We ran r2SCAN on BiPd [P6_3/mmc] and found that its plasma energy in r2SCAN is 7.05 eV, its resistivity at 300 K of a square wire 8 nm wide in r2SCAN is 23.4 μΩ cm, its phonon-limited resistivity at 77 K by Ziman's formula in r2SCAN is 2.48 μΩ cm, its Drude lifetime of the electrons at 300 K in r2SCAN is 8.8 fs, its rise of the phonon-limited resistivity with temperature at 300 K in r2SCAN is 0.341 % per K and its ratio of the highest to the lowest resistivity by direction is 1.28.
We ran the bands' velocities (r2SCAN, with PBEsol's spin-orbit correction) on Nb2TaC2 [C2/c] (spin-orbit: if heavy) and found that its plasma energy in r2SCAN is 4.17 eV.
When NiTa2As [P2_1/m] is calculated with r2SCAN, the plasma energy in r2SCAN is 3.46 eV, the resistivity at 300 K of a square wire 8 nm wide in r2SCAN is 44.3 μΩ cm, the phonon-limited resistivity at 77 K by Ziman's formula in r2SCAN is 6.50 μΩ cm, the Drude lifetime of the electrons at 300 K in r2SCAN is 10.5 fs, the rise of the phonon-limited resistivity with temperature at 300 K in r2SCAN is 0.359 % per K and the ratio of the highest to the lowest resistivity by direction is 2.00.
We ran r2SCAN on Ba3NaO2 [P2_1/m] (remark: relaxed again into space group Cmcm) and found that its plasma energy in r2SCAN is 1.95 eV, its resistivity at 300 K of a square wire 8 nm wide in r2SCAN is 112.3 μΩ cm, its phonon-limited resistivity at 77 K by Ziman's formula in r2SCAN is 16.92 μΩ cm, its Drude lifetime of the electrons at 300 K in r2SCAN is 16.0 fs, its rise of the phonon-limited resistivity with temperature at 300 K in r2SCAN is 0.352 % per K and its ratio of the highest to the lowest resistivity by direction in r2SCAN is 1.52.
When Zr4C3N [R-3m] is calculated with r2SCAN, the plasma energy in r2SCAN is 4.37 eV, the resistivity at 300 K of a square wire 8 nm wide in r2SCAN is 33.7 μΩ cm, the phonon-limited resistivity at 77 K by Ziman's formula in r2SCAN is 0.81 μΩ cm, the Drude lifetime of the electrons at 300 K in r2SCAN is 18.2 fs, the rise of the phonon-limited resistivity with temperature at 300 K in r2SCAN is 0.500 % per K and the ratio of the highest to the lowest resistivity by direction is 1.97.
When Pt3NdB [P4mm] is calculated with r2SCAN, the plasma energy in r2SCAN is 3.80 eV, the resistivity at 300 K of a square wire 8 nm wide in r2SCAN is 37.7 μΩ cm, the phonon-limited resistivity at 77 K by Ziman's formula in r2SCAN is 1.43 μΩ cm, the Drude lifetime of the electrons at 300 K in r2SCAN is 40.5 fs, the rise of the phonon-limited resistivity with temperature at 300 K is 0.380 % per K and the ratio of the highest to the lowest resistivity by direction in r2SCAN is 1.09.
When ZnPtSc [Cmcm] is calculated with r2SCAN, the plasma energy in r2SCAN is 4.96 eV, the resistivity at 300 K of a square wire 8 nm wide in r2SCAN is 18.1 μΩ cm, the phonon-limited resistivity at 77 K by Ziman's formula in r2SCAN is 2.45 μΩ cm, the Drude lifetime of the electrons at 300 K in r2SCAN is 13.7 fs, the rise of the phonon-limited resistivity with temperature at 300 K is 0.359 % per K and the ratio of the highest to the lowest resistivity by direction in r2SCAN is 2.62.
When Pd5Al6 [Immm] is calculated with r2SCAN, the plasma energy in r2SCAN is 5.57 eV, the resistivity at 300 K of a square wire 8 nm wide in r2SCAN is 25.6 μΩ cm, the phonon-limited resistivity at 77 K by Ziman's formula in r2SCAN is 2.16 μΩ cm, the Drude lifetime of the electrons at 300 K in r2SCAN is 11.6 fs, the rise of the phonon-limited resistivity with temperature at 300 K is 0.367 % per K and the ratio of the highest to the lowest resistivity by direction in r2SCAN is 1.44.
We ran r2SCAN on AlTi4BN2 [P6_3/mmc] and found that its plasma energy in r2SCAN is 2.96 eV, its resistivity at 300 K of a square wire 8 nm wide in r2SCAN is 43.1 μΩ cm, its phonon-limited resistivity at 77 K by Ziman's formula in r2SCAN is 1.56 μΩ cm, its Drude lifetime of the electrons at 300 K in r2SCAN is 16.5 fs, its rise of the phonon-limited resistivity with temperature at 300 K in r2SCAN is 0.478 % per K and its ratio of the highest to the lowest resistivity by direction is 2.57.
When Ir2ThGe2 [P4/nmm] is calculated with r2SCAN, the plasma energy in r2SCAN is 3.55 eV, the resistivity at 300 K of a square wire 8 nm wide in r2SCAN is 64.4 μΩ cm, the phonon-limited resistivity at 77 K by Ziman's formula in r2SCAN is 13.60 μΩ cm, the Drude lifetime of the electrons at 300 K in r2SCAN is 5.6 fs, the rise of the phonon-limited resistivity with temperature at 300 K in r2SCAN is 0.349 % per K and the ratio of the highest to the lowest resistivity by direction in r2SCAN is 5.02.
We ran the bands' velocities (r2SCAN, with PBEsol's spin-orbit correction) on Y3IrO [Cmcm] and found that its plasma energy in r2SCAN is 2.10 eV.
When Pr4N3Br [P63/mmc] is calculated with r2SCAN, the plasma energy in r2SCAN is 2.38 eV, the resistivity at 300 K of a square wire 8 nm wide in r2SCAN is 315.0 μΩ cm, the phonon-limited resistivity at 77 K by Ziman's formula is 49.22 μΩ cm, the Drude lifetime of the electrons at 300 K in r2SCAN is 2.6 fs, the rise of the phonon-limited resistivity with temperature at 300 K in r2SCAN is 0.379 % per K and the ratio of the highest to the lowest resistivity by direction in r2SCAN is 1.94.
When Th2Ta3Si4 [P21/c] is calculated with r2SCAN, the plasma energy in r2SCAN is 2.93 eV, the resistivity at 300 K of a square wire 8 nm wide in r2SCAN is 63.4 μΩ cm, the phonon-limited resistivity at 77 K by Ziman's formula in r2SCAN is 6.52 μΩ cm, the Drude lifetime of the electrons at 300 K in r2SCAN is 13.0 fs, the rise of the phonon-limited resistivity with temperature at 300 K is 0.374 % per K and the ratio of the highest to the lowest resistivity by direction in r2SCAN is 1.45.
When V3GeC [Cmcm] is calculated with r2SCAN, the plasma energy in r2SCAN is 3.10 eV, the resistivity at 300 K of a square wire 8 nm wide in r2SCAN is 36.8 μΩ cm, the phonon-limited resistivity at 77 K by Ziman's formula in r2SCAN is 5.20 μΩ cm, the Drude lifetime of the electrons at 300 K in r2SCAN is 9.9 fs, the rise of the phonon-limited resistivity with temperature at 300 K in r2SCAN is 0.408 % per K and the ratio of the highest to the lowest resistivity by direction in r2SCAN is 2.77.
We ran r2SCAN on In2Li7 [P-3m1] and found that its plasma energy in r2SCAN is 5.65 eV, its resistivity at 300 K of a square wire 8 nm wide in r2SCAN is 31.5 μΩ cm, its phonon-limited resistivity at 77 K by Ziman's formula is 3.64 μΩ cm, its Drude lifetime of the electrons at 300 K in r2SCAN is 7.1 fs, its rise of the phonon-limited resistivity with temperature at 300 K in r2SCAN is 0.370 % per K and its ratio of the highest to the lowest resistivity by direction in r2SCAN is 1.34.
When Sc3MgAu4 [R-3m] is calculated with the bands' velocities (r2SCAN, with PBEsol's spin-orbit correction), the plasma energy in r2SCAN is 4.23 eV.
We ran the bands' velocities (r2SCAN, with PBEsol's spin-orbit correction) on Sc4BiTe3 [P-6m2] (spin-orbit: if heavy) and found that its plasma energy in r2SCAN is 2.77 eV.
We ran r2SCAN on InPtHo [P-62m] and found that its plasma energy in r2SCAN is 4.00 eV, its resistivity at 300 K of a square wire 8 nm wide in r2SCAN is 30.0 μΩ cm, its phonon-limited resistivity at 77 K by Ziman's formula in r2SCAN is 8.94 μΩ cm, its Drude lifetime of the electrons at 300 K in r2SCAN is 7.0 fs, its rise of the phonon-limited resistivity with temperature at 300 K is 0.345 % per K and its ratio of the highest to the lowest resistivity by direction in r2SCAN is 2.82.
When Bi2AuNi [P-3m1] is calculated with the bands' velocities (r2SCAN, with PBEsol's spin-orbit correction), the plasma energy in r2SCAN is 4.97 eV.
When Y5TlTe4 [I4/m] is calculated with r2SCAN, the plasma energy in r2SCAN is 3.44 eV, the resistivity at 300 K of a square wire 8 nm wide in r2SCAN is 51.3 μΩ cm, the phonon-limited resistivity at 77 K by Ziman's formula in r2SCAN is 7.30 μΩ cm, the Drude lifetime of the electrons at 300 K in r2SCAN is 10.8 fs, the rise of the phonon-limited resistivity with temperature at 300 K in r2SCAN is 0.349 % per K and the ratio of the highest to the lowest resistivity by direction in r2SCAN is 1.17.
We ran the bands' velocities (r2SCAN, with PBEsol's spin-orbit correction) on VTaC [P3m1] and found that its plasma energy in r2SCAN is 2.62 eV.
We ran r2SCAN on ε-SnAg3 and found that its plasma energy in r2SCAN is 6.59 eV, its resistivity at 300 K of a square wire 8 nm wide in r2SCAN is 20.3 μΩ cm, its phonon-limited resistivity at 77 K by Ziman's formula in r2SCAN is 2.06 μΩ cm, its Drude lifetime of the electrons at 300 K in r2SCAN is 11.7 fs, its rise of the phonon-limited resistivity with temperature at 300 K in r2SCAN is 0.343 % per K and its ratio of the highest to the lowest resistivity by direction in r2SCAN is 1.42.
When Hf3Te2 [I4/mmm] is calculated with the bands' velocities (r2SCAN, with PBEsol's spin-orbit correction), the plasma energy in r2SCAN is 2.94 eV.
When InNi6Ta [P4/mmm] is calculated with the bands' velocities (r2SCAN, with PBEsol's spin-orbit correction), the plasma energy in r2SCAN is 2.25 eV.
We ran r2SCAN on MAX-phase AlTi2N and found that its plasma energy in r2SCAN is 3.94 eV, its resistivity at 300 K of a square wire 8 nm wide in r2SCAN is 29.0 μΩ cm, its phonon-limited resistivity at 77 K by Ziman's formula in r2SCAN is 0.95 μΩ cm, its Drude lifetime of the electrons at 300 K in r2SCAN is 17.6 fs, its rise of the phonon-limited resistivity with temperature at 300 K in r2SCAN is 0.456 % per K and its ratio of the highest to the lowest resistivity by direction in r2SCAN is 1.51.
We ran the bands' velocities (r2SCAN, with PBEsol's spin-orbit correction) on Sn2AuNi [P-3m1] and found that its plasma energy in r2SCAN is 6.25 eV.
When MgSc2O [R-3m] is calculated with r2SCAN, the plasma energy in r2SCAN is 3.09 eV, the resistivity at 300 K of a square wire 8 nm wide in r2SCAN is 66.3 μΩ cm, the phonon-limited resistivity at 77 K by Ziman's formula is 4.56 μΩ cm, the Drude lifetime of the electrons at 300 K in r2SCAN is 10.3 fs, the rise of the phonon-limited resistivity with temperature at 300 K in r2SCAN is 0.406 % per K and the ratio of the highest to the lowest resistivity by direction in r2SCAN is 1.29.
When WV [Cmmm] is calculated with the bands' velocities (r2SCAN, with PBEsol's spin-orbit correction), the plasma energy in r2SCAN is 6.94 eV.
We ran r2SCAN on Ir2DySi2 [P4/nmm] and found that its plasma energy in r2SCAN is 4.19 eV, its resistivity at 300 K of a square wire 8 nm wide in r2SCAN is 43.1 μΩ cm, its phonon-limited resistivity at 77 K by Ziman's formula in r2SCAN is 7.60 μΩ cm, its Drude lifetime of the electrons at 300 K in r2SCAN is 6.7 fs, its rise of the phonon-limited resistivity with temperature at 300 K in r2SCAN is 0.362 % per K and its ratio of the highest to the lowest resistivity by direction in r2SCAN is 3.75.
We ran r2SCAN on Al3PdNb2 [P6_3/mmc] and found that its plasma energy in r2SCAN is 2.86 eV, its resistivity at 300 K of a square wire 8 nm wide in r2SCAN is 25.2 μΩ cm, its phonon-limited resistivity at 77 K by Ziman's formula is 1.99 μΩ cm, its Drude lifetime of the electrons at 300 K in r2SCAN is 35.4 fs, its rise of the phonon-limited resistivity with temperature at 300 K in r2SCAN is 0.386 % per K and its ratio of the highest to the lowest resistivity by direction in r2SCAN is 3.94.
When Os2ThSiC [Cmcm] is calculated with the bands' velocities (r2SCAN, with PBEsol's spin-orbit correction), the plasma energy in r2SCAN is 2.57 eV.
When Rh4ZnSi2 [P4/mmm] is calculated with r2SCAN, the plasma energy in r2SCAN is 6.25 eV, the resistivity at 300 K of a square wire 8 nm wide in r2SCAN is 17.1 μΩ cm, the phonon-limited resistivity at 77 K by Ziman's formula in r2SCAN is 0.65 μΩ cm, the Drude lifetime of the electrons at 300 K is 26.2 fs, the rise of the phonon-limited resistivity with temperature at 300 K in r2SCAN is 0.377 % per K and the ratio of the highest to the lowest resistivity by direction in r2SCAN is 1.01.